## C6H6ClN3O2 (Pc)
r2SCAN+rVV10 results
effective mass of holes at 2° to the c-axis: 1.9 m0
hole effective mass along b: 5.0 m0
hole eff. mass (2° from bc-plane normal): 7.4 m0

## monoclinic CeO$_5$SiSr (C2/c, #15)
r2SCAN meta-GGA results
effective mass of holes at 7° to the c-axis: 1.1 m0
hole effective mass along b: 8.4 m0
hole eff. mass (7° from bc-plane normal): 13 m0

## hexagonal Mo$_3$S$_6$Se$_2$W (P$\bar{6}$m2, #187)
r2SCAN+rVV10 results
ab-plane hole mass: 0.66 m0
effective hole mass along the crystallographic c axis: 4.1 m0

## triclinic Al$_3$GaO$_6$ (P$\bar{1}$, #2)
r2SCAN meta-GGA results
effective mass of holes at 30° to the c-axis: 2.5 m0
hole eff. mass (27° from bc-plane normal): 3.0 m0
hole mass m$_h$ at 2° off the b-axis: 6.5 m0

## monoclinic C$_2$H$_2$O$_4$·2H$_2$O (P2$_1$/c, #14)
r2SCAN+rVV10 results
effective hole mass 16° away from the [10$\bar{1}$] direction: 3.2 m0
hole effective mass along b: 25 m0

## tetragonal Br$_2$Cl$_4$NpRb$_2$ (I4/mmm, #139)
r2SCAN+rVV10 results
ab-plane hole mass: 28 m0

## C2H6K3O8P (P-1)
r2SCAN+rVV10 results
hole mass m$_h$ at 14° off the b-axis: 44 m0

## rhombohedral PaS$_8$Tl$_3$Tm$_3$ (R$\bar{3}$m, #166)
r2SCAN+rVV10 results
effective hole mass along the crystallographic c axis: 20 m0

## orthorhombic Mn$_2$O$_7$Si$_2$ (Cmcm, #63)
r2SCAN+U results
hole effective mass along b: 4.3 m0
m*$_h$,a: 8.9 m0
effective hole mass along the crystallographic c axis: 19 m0

## monoclinic Ag$_2$F$_8$Pd (P2$_1$/c, #14)
r2SCAN meta-GGA results
effective mass of holes at 15° to the a-axis: 2.6 m0
effective hole mass along a direction tilted 15° from the normal to the a–b plane: 7.8 m0
hole effective mass along b: 26 m0

## orthorhombic Ba$_3$Bi$_2$Pd (Pnma, #62)
r2SCAN+rVV10 results
hole effective mass along b: 0.19 m0
effective hole mass along the crystallographic c axis: 2.4 m0
m*$_h$,a: 2.5 m0

## triclinic C$_6$H$_{10}$N$_4$O$_4$ (P$\bar{1}$, #2)
r2SCAN+rVV10 results
hole mass m$_h$ at 15° off the b-axis: 5.2 m0
effective mass of holes at 7° to the a-axis: 15 m0

## monoclinic AuI$_4$Li (P2$_1$/c, #14)
r2SCAN+rVV10 results
effective hole mass along a direction tilted 16° from the normal to the a–b plane: 1.2 m0
hole effective mass along b: 1.7 m0
effective mass of holes at 16° to the a-axis: 5.3 m0

## NaNpOsO6 (P-31c)
r2SCAN meta-GGA results
ab-plane hole mass: 1.8 m0

## monoclinic BeCsF$_4$Tl (P2$_1$/m, #11)
r2SCAN meta-GGA results
m*$_h$,a: 1.4 m0
hole effective mass along b: 2.7 m0

## Y3AgSiSe7 (P63)
r2SCAN meta-GGA results
ab-plane hole mass: 0.72 m0
effective hole mass along the crystallographic c axis: 3.3 m0

## triclinic C$_{12}$H$_{22}$Er$_2$O$_{23}$ (P1, #1)
r2SCAN+rVV10 results
effective hole mass 8° away from the [1$\bar{1}$0] direction: 8.2 m0
effective hole mass 28° away from the [110] direction: 36 m0

## monoclinic BrF$_5$Sn$_3$ (P2$_1$/c, #14)
r2SCAN meta-GGA results
hole eff. mass (4° from bc-plane normal): 1.1 m0
hole effective mass along b: 4.2 m0
effective mass of holes at 4° to the c-axis: 4.4 m0

## orthorhombic Bi$_2$K$_2$Pd (Cmcm, #63)
r2SCAN+rVV10 results
effective hole mass along the crystallographic c axis: 1.1 m0
m*$_h$,a: 2.4 m0
hole effective mass along b: 3.7 m0

## triclinic C$_{18}$H$_{15}$NO$_6$ (P$\bar{1}$, #2)
r2SCAN+rVV10 results
effective hole mass 4° away from the [1$\bar{1}$0] direction: 18 m0

## Rb2KScBr6 (P21/c)
r2SCAN+rVV10 results
hole effective mass along b: 18 m0
hole eff. mass (2° from bc-plane normal): 24 m0
effective mass of holes at 2° to the c-axis: 26 m0

## orthorhombic Li$_2$O$_6$PbTe (Pnn2, #34)
r2SCAN meta-GGA results
effective hole mass along the crystallographic c axis: 1.9 m0
m*$_h$,a: 7.4 m0
hole effective mass along b: 9.9 m0

## O3-CrKS$_2$
r2SCAN meta-GGA results
ab-plane hole mass: 2.1 m0
effective hole mass along the crystallographic c axis: 4.8 m0

## triclinic Bi$_3$InO$_{16}$Ta$_4$ (P1, #1)
r2SCAN meta-GGA results
effective hole mass 12° away from the [1$\bar{1}$0] direction: 1.4 m0
effective mass of holes at 25° to the a-axis: 3.6 m0
effective hole mass along a direction tilted 6° from the normal to the a–b plane: 16 m0